Calculated properties

According to r²SCAN+rVV10, SnZnLa (P6₃/mmc, #194) has a net transport spin polarization along the majority-spin direction of 0.0 %, a vF (rms) of 4.23 10⁵ m/s, a minimum plasma frequency over all directions of 1.38 eV, a bulk resistivity times mean free path, ρ0λ of 80.5 10⁻¹⁶ Ω m², a resistivity × electron MFP, best axis of 70.9 10⁻¹⁶ Ω m² and a ρλ figure of merit along the least favorable axis of 110.3 10⁻¹⁶ Ω m². At the r²SCAN level, IrYB₂ (Pnma, #62) shows a net transport spin polarization along the majority-spin direction of 0.0 %, a minimum plasma frequency over all directions of 1.06 eV, a largest plasma energy ħω_p along any direction of 1.59 eV, a bulk resistivity times mean free path, ρ0λ of 85.4 10⁻¹⁶ Ω m², a resistivity × electron MFP, best axis of 59.0 10⁻¹⁶ Ω m² and a ρλ figure of merit along the least favorable axis of 129.3 10⁻¹⁶ Ω m². At the r²SCAN level, BaPd2Bi2 (P4/nmm) shows a net transport spin polarization along the majority-spin direction of 0.0 %, a minimum plasma frequency over all directions of 1.74 eV, a largest plasma energy ħω_p along any direction of 4.51 eV, a bulk resistivity times mean free path, ρ0λ of 18.7 10⁻¹⁶ Ω m², a resistivity × electron MFP, best axis of 13.7 10⁻¹⁶ Ω m² and a ρλ figure of merit along the least favorable axis of 71.7 10⁻¹⁶ Ω m². According to PBEsol, Rh₃Ru₃Ge₈ (C2, #5) has a net transport spin polarization along the majority-spin direction of 0.0 %. According to r²SCAN, Ir₃Pa₂Y₃ (P6₃/mcm, #193) has a net transport spin polarization along the majority-spin direction of 0.0 %, a minimum plasma frequency over all directions of 1.96 eV, a largest plasma energy ħω_p along any direction of 2.10 eV, a bulk resistivity times mean free path, ρ0λ of 22.2 10⁻¹⁶ Ω m², a resistivity × electron MFP, best axis of 21.3 10⁻¹⁶ Ω m² and a ρλ figure of merit along the least favorable axis of 22.7 10⁻¹⁶ Ω m². According to r²SCAN+rVV10, GeNb₃Te₃ (P6₃/m, #176) has a net transport spin polarization along the majority-spin direction of 0.0 %, a vF (rms) of 2.47 10⁵ m/s, a minimum plasma frequency over all directions of 1.35 eV, a bulk resistivity times mean free path, ρ0λ of 48.7 10⁻¹⁶ Ω m², a resistivity × electron MFP, best axis of 29.5 10⁻¹⁶ Ω m² and a ρλ figure of merit along the least favorable axis of 72.2 10⁻¹⁶ Ω m². According to r²SCAN, SrIn2 (Imma) has a net transport spin polarization along the majority-spin direction of 0.0 %. According to r²SCAN+rVV10, HgNa₃ (P6₃/mmc, #194) has a net transport spin polarization along the majority-spin direction of 0.0 %, a vF (rms) of 7.47 10⁵ m/s, a minimum plasma frequency over all directions of 4.38 eV, a bulk resistivity times mean free path, ρ0λ of 19.3 10⁻¹⁶ Ω m², a resistivity × electron MFP, best axis of 18.3 10⁻¹⁶ Ω m² and a ρλ figure of merit along the least favorable axis of 19.8 10⁻¹⁶ Ω m². At the r²SCAN level, Y3Ru2Ge3 (Cmcm) shows a net transport spin polarization along the majority-spin direction of 0.0 %, a minimum plasma frequency over all directions of 1.72 eV, a largest plasma energy ħω_p along any direction of 2.79 eV, a bulk resistivity times mean free path, ρ0λ of 34.0 10⁻¹⁶ Ω m², a resistivity × electron MFP, best axis of 21.8 10⁻¹⁶ Ω m² and a ρλ figure of merit along the least favorable axis of 50.6 10⁻¹⁶ Ω m². At the r²SCAN level, manganese gallium nitride (Mn₃GaN) (Pm3̄m, #221) shows a net transport spin polarization along the majority-spin direction of 16 %, a minimum plasma frequency over all directions of 4.47 eV, a largest plasma energy ħω_p along any direction of 4.47 eV, a bulk resistivity times mean free path, ρ0λ of 11.4 10⁻¹⁶ Ω m², a resistivity × electron MFP, best axis of 11.4 10⁻¹⁶ Ω m² and a ρλ figure of merit along the least favorable axis of 11.4 10⁻¹⁶ Ω m². At the PBE level, AlCoZr (Cmcm, #63) shows a net transport spin polarization along the majority-spin direction of 0.0 %. At the r²SCAN level, GaMnIr₂ (Fm3̄m, #225) shows a net transport spin polarization along the majority-spin direction of 0.0 %, a minimum plasma frequency over all directions of 4.51 eV, a largest plasma energy ħω_p along any direction of 4.51 eV, a bulk resistivity times mean free path, ρ0λ of 12.8 10⁻¹⁶ Ω m², a resistivity × electron MFP, best axis of 12.8 10⁻¹⁶ Ω m² and a ρλ figure of merit along the least favorable axis of 12.8 10⁻¹⁶ Ω m².